{"compound": "Ti₅Se₄", "space_group": "#87", "method": "r²SCAN+SOC", "density of states within about 0.2 eV of the Fermi level [states/eV per atom]": 0.717}
{"compound": "YSeO₃F(001) slab", "space_group": "#14", "system": "3.5 Å film", "method": "DFT-HSE06", "mean distance to the nearest neighbour [Å]": 1.786, "distance between the film's outermost nuclei [Å]": 4.298, "shortest distance between two atoms [Å]": 1.661}
{"compound": "BePbZn₆S₈", "space_group": "#8", "system": "Be_Zn⁰ defect (site 3 of 6), 32-atom cell", "method": "DFT-r2SCAN", "theoretical widest gap near the Fermi level [eV]": 1.186, "theoretical gap between filled and empty levels [eV]": 1.186}
{"compound": "Zn₄SSe₂Te", "space_group": "#160", "method": "MACE-MPA-0 (machine-learned potential)", "remark": "without LO-TO splitting", "highest zone-center phonon [cm⁻¹]": 291}